DFT results

Q: What does LDA give for a (100) slab of orthorhombic ZnAuNi₂ in Pmmn (4.2 Å thick film) (remark: doubtful: it includes the strain energy of another functional's geometry)?
A: The E_surf is 2.19 J/m2.

Q: What does LDA (VWN) give for the (100) surface of Au3Cu in I4/mmm (9.9 Å film) (remark: doubtful: it includes the strain energy of another functional's geometry)?
A: The E_surf is 1.47 J/m2.

Q: What does r²SCAN give for a (001) slab of orthorhombic Zn₆Ni₅Mn in Immm (11.3 Å thick film)?
A: The E_surf is 1.80 J/m2.

Task: estimate the MACE-MPA-0 (machine-learned potential) result for a (100) slab of tetragonal Zn₂Au₄Ce in I4/mmm (6.9 Å thick film).
Answer: E_surf 0.96 J/m2

Task: estimate the r²SCAN result for a (110) slab of tetragonal ULi₄O₅ in I4/m (18.9 Å thick film).
Answer: E_surf 0.59 J/m2

Task: estimate the r²SCAN result for the (010) surface of MoAs2 in C2/m (8.2 Å film).
Answer: E_surf 1.48 J/m2

Q: What does r²SCAN give for the (11-20) surface of CsLiTlBi in R3m (9.8 Å film)?
A: The E_surf is 0.30 J/m2.

Task: estimate the GGA-PBEsol result for a (100) slab of tetragonal Al₄Ni₃Ti in I4/mmm (5.8 Å thick film).
Answer: E_surf 1.92 J/m2

Task: estimate the GGA-PBEsol result for a (110) slab of tetragonal ZnMn₂Zr₃ in P4/mmm (9.0 Å thick film).
Answer: E_surf 1.94 J/m2

Task: estimate the MACE-MPA-0 (machine-learned potential) result for a (100) slab of monoclinic Ni₂PdCoFe₂ in C2/m (11.3 Å thick film).
Answer: E_surf 2.00 J/m2

Q: What does r²SCAN give for a (112̄0) slab of rhombohedral SnCd₄S₃Te₂ in R3m (8.3 Å thick film) (remark: doubtful: the cells may differ in a second way, such as a distortion that only some of them made, so their differences needn't come from the stated change)?
A: The E_surf is 0.14 J/m2.

Task: estimate the PET-OMat-S (machine-learned potential) result for a (100) slab of tetragonal RuNb₇ in I4/mmm (6.9 Å thick film).
Answer: E_surf 2.21 J/m2

Task: estimate the r²SCAN result for the (110) surface of Mg3Y2Sc in P4/mmm (5.2 Å film).
Answer: E_surf 1.02 J/m2

Q: What does HSE give for a (100) slab of tetragonal Ir₃MoTi₄ in I4/mmm (6.6 Å thick film) (remark: doubtful: it includes the strain energy of another functional's geometry)?
A: The E_surf is 2.60 J/m2.

Q: What does EAM (force field) give for a (110) slab of cubic CoFeTaTi in F4̄3m (4.2 Å thick film)?
A: The E_surf is 1.95 J/m2.

Task: estimate the r²SCAN result for a (110) slab of cubic CuAuSi in F4̄3m (10.1 Å thick film).
Answer: E_surf 0.97 J/m2

Task: estimate the r²SCAN result for a (100) slab of tetragonal PdPtCoV in I4̄m2 (7.5 Å thick film) (remark: doubtful: it includes the strain energy of another functional's geometry).
Answer: E_surf 2.51 J/m2

Q: What does HSE give for a (112̄0) slab of rhombohedral Ga₄InNAs₄ in R3m (5.9 Å thick film) (remark: doubtful: it includes the strain energy of another functional's geometry)?
A: The E_surf is 0.68 J/m2.

Task: estimate the r²SCAN result for a (001) slab of NaCl-type americium phosphide (14.0 Å thick film).
Answer: E_surf 0.82 J/m2

Task: estimate the HISS result for a (010) slab of monoclinic ScLuY₂O₆ in P2₁/c (8.2 Å thick film) (remark: doubtful: it includes the strain energy of another functional's geometry).
Answer: E_surf 1.49 J/m2

Q: What does r²SCAN+SOC give for a (001) slab of monoclinic Ta₂Ti₃C₄ in C2/m (6.5 Å thick film) (remark: doubtful: it includes the strain energy of another functional's geometry)?
A: The E_surf is 2.74 J/m2.

Task: estimate the HSE result for a (001) slab of B-tantala (8.0 Å thick film).
Answer: E_surf 1.58 J/m2

Task: estimate the PBEsol+SOC result for a (100) slab of orthorhombic CoNd₂BaO₅ in Immm (3.7 Å thick film).
Answer: E_surf 0.91 J/m2

Q: What does r²SCAN give for a (010) slab of orthorhombic HgCd₂O₃ in Imm2 (16.2 Å thick film)?
A: The E_surf is 0.87 J/m2.

Task: estimate the r²SCAN result for a (100) slab of tetragonal USiS in P4/nmm (7.4 Å thick film) (remark: doubtful: it includes the strain energy of another functional's geometry).
Answer: E_surf 1.22 J/m2

Q: What does GGA-PBEsol give for a (0001) slab of rhombohedral Cu₅Ag₂ in R3̄m (14.8 Å thick film)?
A: The E_surf is 0.91 J/m2.

Q: What does r²SCAN+D3(BJ)-ATM+SOC give for a (001) slab of monoclinic lutetium niobate in C2/m (13.5 Å thick film) (remark: doubtful: it includes the strain energy of another functional's geometry)?
A: The E_surf is 1.22 J/m2.

Q: What does PET-OMat-S (machine-learned potential) give for the (0001) surface of RhPt2Ga2 in P-3m1 (10.4 Å film)?
A: The E_surf is 1.17 J/m2.

Task: estimate the HSE result for a (110) slab of tetragonal AlGa₂Co₃ in P4/mmm (4.0 Å thick film) (remark: doubtful: it includes the strain energy of another functional's geometry).
Answer: E_surf 0.86 J/m2

Q: What does sX-LDA give for a (111) slab of alpha′-InAg₃ in Pm3̄m (9.6 Å thick film) (remark: doubtful: it includes the strain energy of another functional's geometry)?
A: The E_surf is 0.71 J/m2.

Q: What does PET-OMat-S (machine-learned potential) give for a (112̄0) slab of rhombohedral Ga₃InAsSb₃ in R3m (4.3 Å thick film)?
A: The E_surf is 0.32 J/m2.

Q: What does PET-MAD-S 1.6 (machine-learned potential) give for a (101̄0) slab of trigonal Ru₃Zr₂Hf in P3̄m1 (3.9 Å thick film)?
A: The E_surf is 2.55 J/m2.